Simulation summary

When SnBaSc$_{2}$O$_{6}$ in #146 is calculated with DFT (LDA), the ΔH$_{f}$ is -3.22 eV/atom.
We ran DFT (r2SCAN) on ZnCuPt in #107 and found that its ΔH$_{f}$ is -0.33 eV/atom.
When MgZn2Ga3 in Cmmm is calculated with DFT (r2SCAN), the ΔH$_{f}$ is 0.01 eV/atom.
We ran MACE-MPA-0 (machine-learned potential) on tungsten mononitride in #186 (remark: doubtful) and found that its ΔH$_{f}$ is -0.22 eV/atom. Experiment gives WN (δ, WC-type, P-6m2) a formation enthalpy of -24.5 kJ/mol (298 K).
When Ni2Cu3Al3 in P-62m is calculated with SCAN+rVV10 (remark: doubtful: it includes the strain energy of another functional's geometry), the ΔH$_{f}$ is -0.43 eV/atom.
We ran DFT (LDA) on C11b Ni$_{2}$Ta and found that its ΔH$_{f}$ is -0.36 eV/atom.
We ran PET-OMAD-S (machine-learned potential) on HfZrTiSSe5 in P1 (remark: doubtful: it includes the strain energy of another functional's geometry) and found that its ΔH$_{f}$ is -1.29 eV/atom.
We ran vdW-DF-cx on AgHf in #51 and found that its ΔH$_{f}$ is 0.03 eV/atom.
When Hf$_{3}$Te$_{2}$ in #139 is calculated with r²SCAN+rVV10 (remark: doubtful: it includes the strain energy of another functional's geometry), the ΔH$_{f}$ is -0.70 eV/atom.
When Hg$_{2}$Ag$_{2}$P$_{2}$Se$_{3}$S$_{5}$ in #1 is calculated with r²SCAN+SOC (remark: doubtful: it includes the strain energy of another functional's geometry), the ΔH$_{f}$ is -0.26 eV/atom.
When AlAg$_{4}$ in #87 is calculated with DFT (LDA), the ΔH$_{f}$ is -0.09 eV/atom.
When K$_{3}$CsH$_{4}$O$_{4}$ in #1 is calculated with DFT (LDA) (remark: doubtful: it includes the strain energy of another functional's geometry), the ΔH$_{f}$ is -1.56 eV/atom.